Q: What does r²SCAN on r²SCAN+rVV10 geometries give for a C atom (bonded to 2 H, N and C; one of 2 alike) of intact adsorbed HNEt2 on Ir(111) with one fcc-bound O atom per four top-layer Ir atoms (2×2 periodicity) (coverage 0.98 × 10¹⁴ cm⁻²)?
A: The Bader charge of C (ground state) is 0.30 e, the Bader charge of C (with the core hole, counting its charge) is -0.78 e and the adsorbate's gain of Bader electrons with the core hole (which overstates the charge transfer) is 0.35.

Task: estimate the CCSD(T) with measured sublimation enthalpies result for the reaction Rh(EtCp)(chd)(g) + 7 NH3(g) → Rh(s) + C6H6(g) + 7 HCN(g) + 25/2 H2(g) (chd: 1,3-cyclohexadiene).
Answer: reaction enthalpy at 298 K 11.92 eV

Q: What does PBE0-D3(BJ)//ωB97X-D3(BJ) give for the gas-phase abstraction ScCp2Cl + H → ScCp2 + HCl (remark: the same calculation in ωB97M-V missed its lab check on transition metals' reaction enthalpies)?
A: The reaction enthalpy at 298 K is 55.4 kJ/mol.

Task: estimate the DFT (r2SCAN) result for a Si-centred dangling bond with O₂Si back-bonds near the interface of SiO₂ grown on Si(110) (1.4 Å into the amorphous SiO2 from interface 1, total charge 0, reaction: Si-F + H2O → Si-OH + HF) (remark: one path at one site in one model; the products have a lower arrangement; not checked against measurements).
Answer: reaction energy (final less initial state) 1.08 eV

Task: estimate the DFT (r2SCAN) result for NbAl₃ in I4/mmm, tetragonal (D0₂₂, shear (110)/[11̄0], all other stress components relaxed) (remark: this method missed its lab check; in r2SCAN an instability sets in before the peak).
Answer: ideal shear strength (first peak of the true stress) 12.8 GPa and ratio of the ideal strength to the shear modulus 0.154

Q: What does transition-state theory on r²SCAN+rVV10 give for a single Mg adatom at an A step (with a square microfacet) of Re(0001) (remark: this method missed its lab check on barriers)?
A: The rate per path of hopping on the terrace (25 °C) is 1.1e+11 s⁻¹.

Task: estimate the ωB97M-V//ωB97X-D3(BJ) result for the reactant complex of the gas-phase ligand exchange TaCp(CO)4 + Al(CH3)3 → Ta(CH3)(CO)4 + Al(CH3)2Cp (spin singlet) (remark: not checked against measurements).
Answer: enthalpy at 298 K relative to the separated reactants -35.6 kJ/mol

Q: What does TASK on r²SCAN geometries give for carbon-doped GaAlAs₂ (P-4m2) containing 6.8×10²⁰ cm⁻³ of substitutional C_As (3.12% of that sublattice) (periodically doped ordered alloy, neutral impurities, r2SCAN cell parameters from before doping, excluding SOC) (remark: not checked against measurements)?
A: The band velocity relative to the undoped band's (corrected for the array's band folding, at the Fermi surface) is 0.97, the spectral weight kept by the unfolded band (at the Fermi surface) is 96 %, the share of the band on C (at the Fermi surface) is 1.6 % and the share of the band on the replaced atom before doping (at the Fermi surface) is 2.5 %.

Task: estimate the DFT (r2SCAN) result for an O atom (bonded to 1 In and 3 Zn; 2.92 Å from the defect) at an O vacancy with one H 2.6 Å away (charge -1; as H on metal; the missing O was bonded to 2 In and 2 Zn; the metals nearest to the vacant site are In at 1.6 Å, In at 1.9 Å, Zn at 2.6 Å, Zn at 2.7 Å and Zn at 2.9 Å) in amorphous In-Ga-Zn-O (In:Ga:Zn = 5:1:6) (remark: not checked against measurements; a learned potential made the glass; it may ionize in a larger cell; metals trap two of the electrons, and in HSE06 such forms are almost never as stable as charge +1; without the cell's charged background, about 0.2 eV higher per unit of positive charge; with the core hole its sign may differ).
Answer: initial-state O 1s binding-energy shift (relative to its element's mean in the defect-free film) -0.03 eV and initial-state O 1s binding-energy shift (relative to the same atom without the defect) 0.23 eV

Task: estimate the DFT (PBEsol) result for O diffusion in Mo (bulk) (remark: the same calculation in r2SCAN missed its lab check; the path in the bulk is nearly flat, and its top is unsure).
Answer: migration barrier of the interstitial O 0.07 eV

Task: estimate the LAK + defect scattering theory result for P on Al's site near Al on Ru's site in RuAl in Pm-3m (remark: not checked against measurements).
Answer: residual resistivity in the dilute limit 9.49 μΩ cm per at.%

Q: What does hybrid DFT (HSE06) give for Ga on Zr's site next to a vacancy of O in monoclinic ZrO2 in P21/c (charge +2, spin 1/2, on the O site with 3 Zr at a mean 2.09 Å, about C1 symmetry, nucleus: Ga with 5 O at 1.92 to 2.03 Å, part of the defect, 1.97 Å from the atom with the most spin)?
A: The net spin on the atom (in its Voronoi cell) is -0.009 electrons, the net s spin on the atom (in its PAW sphere) is -0.005 electrons and the net p spin on the atom (in its PAW sphere) is -0.008 electrons.

Q: What does LAK on r²SCAN geometries give for an O atom (bonded to 2 Ga and 1 Zn; 3.79 Å from the defect) at interstitial H (charge -1; as a hydroxyl; nearest metals Ga at 2.4 Å, Ga at 2.5 Å, Zn at 2.8 Å, Ga at 2.9 Å and Ga at 3.0 Å) in a-GaZnO (Ga:Zn = 5:1) (remark: such values missed their lab check; a learned potential made the glass; metals trap two of the electrons; includes a lasting rearrangement of the glass)?
A: The quadrupole coupling C_Q of ¹⁷O is 5.49 MHz.

Q: What does hybrid DFT (HSE06) give for an yttrium–gallium defect pair (Y_Hf–Ga_Hf) in HfZrO₄ in Pc, monoclinic (polar orthorhombic phase, Hf and Zr in alternate (001) planes, charge -1, spin 1/2, about C1 symmetry, nucleus: O with 2 Hf at 2.05 to 2.14 Å and 1 Zr at 2.16 Å, 4.98 Å from the atom with the most spin) (remark: a lower, rearranged state exists)?
A: The principal ¹⁷O hyperfine value (smallest in size) is 0.05 MHz, the principal ¹⁷O hyperfine value (middle in size) is -0.06 MHz, the principal ¹⁷O hyperfine value (largest in size) is -9.79 MHz and the core-polarization part of the isotropic ¹⁷O hyperfine coupling is 2.71 MHz.

Task: estimate the LAK on r²SCAN geometries result for an O atom (bonded to 2 In and 1 Ga; 3.44 Å from the defect) at an O vacancy holding one H (charge -1; as H on metal; the missing O was bonded to 3 Ga; nearest metals Ga at 2.0 Å, Ga at 2.0 Å, Ga at 2.6 Å, In at 3.2 Å and Ga at 3.3 Å) in a-InGaO (In:Ga = 1:2) (remark: such values missed their lab check; a learned potential made the glass; metals trap two of the electrons, and in HSE06 such forms are almost never as stable as charge +1).
Answer: quadrupole coupling C_Q of ¹⁷O 4.92 MHz

Task: estimate the r²SCAN with semicore states result for a Zn atom (bonded to 4 O at 1.94 to 2.14 Å) (the higher in coupling of 2 such) in amorphous In-Ga-Zn-O (In:Ga:Zn = 1:1:2) (quenched structure 7, no defects) (remark: such values missed their lab check; a learned potential made the glass).
Answer: quadrupole coupling C_Q of ⁶⁷Zn 25.9 MHz